Task: estimate the r²SCAN+U result for Ca7 Co3 O10 [P1, No. 1].
Answer: largest atomic magnetic moment 2.60 μ_B, magnetization 0.14 T and E(lowest non-FM order) − E(FM) -10 meV per magnetic atom